Simulation summary

Crystal, Symmetry, Functional, Bulk modulus [GPa]
Ge3Mg2O8, No. 186, r2SCAN+U, 163
pyrochlore Lu2O7V2, -, DFT-r2SCAN, 219